With r²SCAN, we obtain for the (0 1 0) face of In4Sn5 in C2/m (4.8 Å film) an avg. NN distance rNN of 2.977 Å, a distance between the top and bottom atomic planes of the slab of 2.986 Å and a min. internuclear distance of 2.909 Å.
Calculations on a Pb dopant on an In site (Pb_In) (10-fold site) in RhIn5 in I4/mcm (1 in 20) with r²SCAN yield a substitutional energy of 0.57 eV.
Calculations on a neutral vacancy on the Te sublattice (V_Te) (next to 3 Zn) in a sheet of SnZnTe2 (36-atom cell) with HISS yield a computed largest energy gap near the Fermi level of 1.298 eV and a computed occupied-unoccupied gap of 0.479 eV.
Calculations on the (1 1 0) face of MnAu2Zn in Fm-3m (6.6 Å film) with optPBE-vdW yield a net magnetization of 1.07 μB per atom.
Calculations on Hf4AuS8 in F-43m with PET-OMat-S (machine-learned potential) (remark: without LO-TO splitting) yield a top zone-centre optical mode of 379 cm⁻¹.
With HSEsol, we obtain for a neutral H interstitial in Ba5Pd2Sn in Fmmm (32-atom cell) (remark: doubtful) a computed occupied-unoccupied gap of 0.124 eV and a total magnetization of the cell of 1 Bohr magnetons.
Calculations on a Zr dopant on a Sc site (Zr_Sc) in ScPtGa in Pnma (1 in 8) with WC (remark: doubtful: it includes the strain energy of another functional's geometry) yield a substitutional energy of 0.43 eV.
With N12, we obtain for neutral In on the Al site (In_Al) in InAlSe3 in Cmc2_1 (30-atom cell, from the pure elements) (remark: doubtful: it includes the strain energy of another functional's geometry) an E_f of 0.71 eV.